First-principles data

At the r2SCAN + T-matrix and Boltzmann transport level, a Ni-on-C substitution (Ni_C) in 4H-carborundum (4H polytype, quasi-cubic (k) C site, charge +2, Ni relaxed off the site, like an interstitial beside a vacancy, no free-carrier scattering, averaged over directions) (remark: this method missed its lab check on dopants that give free carriers; the defect's scattering is probably a little low) shows a number density of defects degrading the 300 K lattice thermal conductivity by 10% of 1.8e+18 cm⁻³ and a number density of defects degrading the 300 K lattice thermal conductivity by 50% of 3e+19 cm⁻³.